DFT results

Compound  Space group  System  Functional  Remark  Result
gaseous ReMe4⁻  -  singlet, anion of: tetramethylrhenium  ωB97X-D3(BJ)  -  stockholder (Hirshfeld) charge on Re 0.19 e; Hirshfeld charge on each CH3 ligand -0.30 e
amorphous In-Ga-Zn-O (In:Ga:Zn = 1:2:1)  -  Ga atom (bonded to 4 O; 3.20 Å from the defect) at an O vacancy (charge +2; the missing O was bonded to 1 In and 2 Ga; nearest metals Ga at 2.1 Å, In at 2.4 Å, Ga at 2.5 Å, Ga at 3.2 Å and Ga at 3.4 Å)  r²SCAN  such values missed their lab check; a learned potential made the glass  ⁷¹Ga QCC (C_Q) 18.0 MHz; electric-field-gradient (EFG) asymmetry η 0.66
SiO2(101) (α-cristobalite, 4.9 single silanols/nm²)  -  band of the rock of CH3 bonded to C (mixed with the skeletal bend at C bonded to three C and N; the 4th highest in wavenumber of 4 such; one mode per cell) at the reacting site after the step O-H* + Mo(NtBu)2(NMe2)2 → O-Mo(NtBu)2(NMe2)* + HNMe2, 1.6 nm² cell  GGA-PBEsol  not checked against measurements; the product may have lower forms; less sure, as it couples to atoms that were held; rough, from few k-points  per-cell infrared absorption intensity summed over x and y in the surface plane 3.3 km/mol
acetic acid adsorbed on Si(110), with one H on each top Si atom  -  coverage 0.80 per nm², reacted: C2H5O2 (with H from the surface, on Si)  rev-vdW-DF2//r2SCAN+rVV10  not checked against measurements; other products may be lower  ΔE_ads, reactive, from the gas phase (exothermic < 0) -0.94 eV
InGaZnO4 with an amorphous structure  -  O atom (of a hydroxyl; neighbours Ga at 1.96 Å (which has 5 O), Zn at 2.15 Å (5 O), In at 2.63 Å (4 O); H at 0.965 Å; 0.97 Å from the defect) at interstitial H (charge -1; as a hydroxyl; nearest metals Ga at 2.5 Å, Zn at 2.7 Å, In at 3.0 Å, In at 3.2 Å and Zn at 3.6 Å)  HSE06 ΔSCF on r2SCAN geometries  a learned potential made the glass; metals trap two of the electrons, and in HSE06 such forms are almost never as stable as charge +1; includes a lasting rearrangement of the glass; without the cell's charged background, about 0.2 eV higher per unit of positive charge  O 1s binding energy relative to the average for oxygen in the defect-free film 1.76 eV
Mo  Im-3m  O_i migration  r²SCAN  this method missed its lab check on diffusivities; in at least one functional the barrier is too small to resolve  activation barrier for 3D migration neglecting zero-point vibrational energy 0.02 eV; migration energy for three-dimensional diffusion including zero-point energy 0.05 eV
pair of neutral Ga and Kr atoms in vacuum  -  lowest electronic state found, spin-unrestricted  scalar-relativistic r2SCAN  -  expectation value of the S² operator with the atoms 3.25 Å apart 0.76
surface reaction Co(CO)3(NO)* + O* ⟶ Co(CO)2(NO)* + CO2* on the Co(0001) slab  -  -  RPBE//rev-vdW-DF2  this method puts whole depositions too far uphill; a ligand is bound by another atom than usual  reaction energy for separately adsorbed reactants and products -0.23 eV
gaseous OsBr3⁺  -  triplet, cation of: osmium tribromide  PBE0-D3(BJ)//ωB97X-D3(BJ)  the singlet is spin-contaminated, so the true gap is probably about twice this  ΔE(triplet → singlet) excluding zero-point energy 0.31 eV
vapor-phase elimination of atomic H from (CH2SiH3)2 to give SiH3CH2CH2SiH2  -  parent molecule: 1,4-disilabutane  B2GP-PLYP-D3(BJ)//ωB97X-D3(BJ)  not checked against measurements  0 K bond dissociation energy 3.84 eV
dissociative electron attachment to gas-phase GeOCl2 yielding Cl⁻ and GeOCl  -  -  B2GP-PLYP-D3(BJ)//ωB97X-D3(BJ)  not checked against measurements  thermochemical threshold at 0 K 0.01 eV
Br⁻ + SeOBr⁺ ion-pair channel of gas-phase SeOBr2 under electron impact  -  -  r2SCAN-D4//ωB97X-D3(BJ)  not checked against measurements  thermochemical threshold at 0 K 7.83 eV
theta-Al2O3  C2/m  aluminum–oxygen divacancy, charge -2, spin 1/2, on the Al site with 4 O at a mean 1.77 Å and the O site with 3 Al at a mean 1.83 Å, about Cs symmetry, nucleus: Al with 4 O at 1.75 to 1.81 Å, 3.29 Å from the atom with the most spin  r2SCAN on HSE06 geometries  -  quadrupole coupling constant CQ(²⁷Al) 5.99 MHz; spin-up minus spin-down electron count in the atom's Voronoi cell 0.009 electrons
NiSi2  -  A-type step on the (111) surface, fluorite structure, unreconstructed, terrace ending in a whole Si-Ni-Si layer, one layer high, from the vicinal (223) surface with terraces 15.4 Å wide, second lowest-energy edge termination in PBEsol at midway chemical potentials, whose least coordinated atom is Si with 5 neighbours, with 1 more Si atom per period than the crystal and its terraces would have  RPBE on rescaled PBEsol geometries  the same calculation in r2SCAN+rVV10 missed its lab check  formation energy per step period at the center of the chemical potential range bounded by the pure elements 901 meV; step formation energy β per unit length (chemical potentials halfway between the elemental limits) 232.8 meV/Å; step formation energy per period in the Ni-rich limit (μ_Ni of pure Ni) 1135 meV; step formation energy per period in the Si-rich limit (μ_Si of pure Si) 667 meV
gas-phase reaction CoCp(cod) → CoCp + cod  -  cod: 1,5-cyclooctadiene  r2SCAN-D4//PBE0-D3(BJ)  not checked against measurements  bond dissociation enthalpy (BDE) at 298 K 326.7 kJ mol⁻¹
amorphous In-Ga-Zn oxide (In:Ga:Zn = 1:3:6)  -  Zn atom (bonded to 4 O; 3.08 Å from the defect) at interstitial H (charge +1; as a hydroxyl; nearest metals Zn at 2.5 Å, Zn at 2.5 Å, In at 2.7 Å, Ga at 2.9 Å and Zn at 3.0 Å)  r²SCAN  not checked against measurements; a learned potential made the glass; the structure isn't a minimum in HSE06; without the cell's charged background, about 0.2 eV higher per unit of positive charge; with the core hole its sign may differ  Zn 1s BE shift (initial state only) vs. mean Zn BE of the defect-free film 0.42 eV; initial-state Zn 1s core-level shift (CLS) from the same atom's binding energy in the pristine structure 0.06 eV